Simulation summary

When the WTiO₄ (100) surface in P2₁2₁2 (thickness t = 11.6 Å) is calculated with DFT-r2SCAN, the mean NN distance is 1.902 Å, the film thickness t from the outermost nuclear positions is 11.66 Å and the shortest interatomic distance d_min is 1.828 Å.

When ZrV₂Te₆ in C2/m is calculated with r²SCAN+D3(BJ), the mean interlayer spacing ⟨d⟩ is 6.518 Å.

We ran r²SCAN-L on Ca substituting for In in delafossite CuInO2 in R-3m (1 in 7) (remark: doubtful: it includes the strain energy of another functional's geometry) and found that its ΔE_sub is -2.42 eV.

When a Mo substitutional on Mg in NaCl-type magnesium selenide (site fraction 1/27) is calculated with PBEsol+U (remark: doubtful: the moment doesn't fit the electron count, so bands are partly filled on this k-mesh), the M_tot per cell is 2.706 Bohr magnetons and the maximum atom-resolved spin moment is 2.107 Bohr magnetons.

When a neutral Ge-on-Al antisite in La3AgAl3Ge2 in P31m (27-atom cell, from the pure elements) is calculated with DFT-r2SCAN, the energy of formation is -0.11 eV.

We ran TM on a Mn substitutional on Mo in monoclinic zinc molybdate (site fraction 1/4) (remark: doubtful) and found that its theoretical width of the largest electronic gap close to EF is 1.063 eV. In the lab, undoped ZnMoO4 (wolframite, P2/c) shows a band gap of 3.22 eV.

When the SrZnSn₂ (010) surface in P2₁/m (thickness t = 9.0 Å) is calculated with r²SCAN+SOC (remark: doubtful: it includes the strain energy of another functional's geometry), the surface energy is 0.59 J m-2.

When the TiPtSi₂ (100) surface in Pmn2₁ (thickness t = 6.0 Å) is calculated with r²SCAN+SOC, the DOS near EF (about ±0.2 eV) is 0.559 states/eV per atom.

When ordered Na₀.₇₅Li₀.₂₅O in Cm is calculated with DFT-PBEsol (remark: doubtful: the cell and its end members may not have kept one structure), the E_mix (ref. LiO and NaO, both C2/m) is 41.74 meV/atom.

We ran DFT-PBEsol on Au₈Ag in I4/mmm and found that its lowest zone-center optical phonon frequency (negative if imaginary) is 68.28 cm^-1.

We ran mTASK on CaRu₂Ga₃ in Cmcm and found that its DOS near EF (about ±0.4 eV) is 0.485 states/eV per atom.

We ran DFT-r2SCAN on gadolinium(III) oxide in Ia3̄ and found that its maximum atom-resolved spin moment is 6.750 Bohr magnetons.